formula; space group; system; theory; remark; CBM depth below vacuum [eV]
(100) Ba₂ZnSbP surface; P2₁/m; terminated by P over Ba, from the bulk band edges; r2SCAN+rVV10; -; 2.42
LiTaF6; R-3; (11-26) surface, ending in F over 2 F, from the bulk band edges; r2SCAN; -; 3.84
LaCuMgS₃ (lanthanum copper magnesium sulfide); P2₁/m; (001) surface plane, terminated by S over MgS, from the bulk band edges; r2SCAN; -; 3.98
CaBiO₃ (calcium bismuth oxide); P2₁/c; (001) surface plane, terminated by CaO over CaO, from the bulk band edges; r2SCAN; -; 3.05
(100) C₄H₈CuN₄O₈ surface; C2/c; terminated by H₂O₃ over N and O, from the bulk band edges; HSE06; -; 4.08
VIrGe; F-43m; (311) surface, ending in Ir over Ge, from the bulk band edges; r2SCAN; -; 4.29
(110) FeC₆H₂O₄N₂·2H₂O surface; P1̄; terminated by 2 H over O and FeC₆H₂O₄N₂, from the bulk band edges; HSE06; -; 3.25
orthorhombic Sr2Ge; Pnma; (101) surface, ending in SrGe over Sr, from the bulk band edges; r2SCAN; -; 2.26
(100) CrAsS₄ surface; C2/m; terminated by 2 S over CrAs, from the bulk band edges; HSE06; -; 5.99
(100) Ba₃Fe₂Ge₄O₁₄ surface; C2; terminated by half a layer of BaFe₂ over 2 O, from the bulk band edges; HSE06; -; 1.41
Mg5CdO6; C2/m; (10-1) surface, ending in O over Mg5CdO4, from the bulk band edges; r2SCAN; -; 1.27
Ba₂Y₂O₅ (barium yttrium oxide); C2/m; (001) surface plane, terminated by half a layer of O over Ba, from the bulk band edges; HSE06; -; -0.85
Sc₃WO₇ (scandium tungsten oxide); C222₁; (001) surface plane, terminated by 2 O over ScW, from the bulk band edges; r2SCAN+U; -; 3.48
Ca₄Mn₂O₇ (calcium manganese oxide); Cmce; (100) surface plane, terminated by 2 O over 2 Ca, from the bulk band edges; HSE06; -; 0.35
(011) NaTbP₂S₆ surface; P1̄; terminated by S over Na, from the bulk band edges; HSE06; 4f levels left out; 2.89
Rb2KBiF6; Fm-3m; (110) surface, ending in 2 F over Rb2KBiF2, from the bulk band edges; HSE06; -; 0.48